DFT results

HfZrVRe3 in P63mc, +1.5% biaxial strain in the (0001) plane by LAK => density of electronic states g(E) within roughly 0.4 eV on either side of the Fermi level 0.628 states/eV per atom
Zr2SbSi3 in C2/m, no. 12 by PBE => density of electronic states g(E) within roughly 0.4 eV on either side of the Fermi level 0.432 states/eV per atom